Calculated properties

| crystal | system | method | remark | result |
|---|---|---|---|---|
| OH-covered monoclinic HfO2(-111) (2.3 terminal OH nm⁻², 2.3 bridging OH nm⁻²) | band of the bend of OH bonded to two Hf (mixed with the Hf-O stretch of OH bonded to two Hf; the 4th highest in wavenumber of 4 such; one mode per cell) at the reacting site after the step O-HfCl3* + H2O → O-HfCl2(OH)* + HCl (earlier: HfCl4 binds at O-H and loses Cl as HCl), in-plane cell area of 1.3 nm² | PBEsol | such values missed their lab check in r2SCAN+rVV10; the product may have lower forms | harmonic vibrational wavenumber ν̃ 464 cm-1 |
| α-cristobalite SiO2(101) with a surface NH2 density of 4.9 nm⁻² | band of the rock of CH3 bonded to C (mixed with the rock of CH2 bonded to C and N; the 3rd highest in wavenumber of 3 such; 2 modes per cell) at the reacting site after the step N-H* + Hf(NEtMe)4 → N-Hf(NEtMe)3* + HNEtMe, in-plane cell area of 1.6 nm² | PBEsol | such values missed their lab check in r2SCAN+rVV10; one of several forms of this termination; the product may have lower forms | intensity-weighted mean harmonic frequency 762 cm-1 |
| otherwise hydrogen-covered silicon (111) face | gain peak (mostly the Si-H stretch of SiH bonded to three Si) in the infrared difference spectrum (after less before, reacting groups only, field normal to the surface, 20 cm-1 line width) of the step SiH2Cl2(g) → SiH2Cl* + Cl* (at two neighbouring top atoms (bare Si and bare Si)), in-plane cell area of 1.2 nm² | r2SCAN+rVV10 | the product may have lower forms | harmonic vibrational wavenumber ν̃ 2178 cm-1 |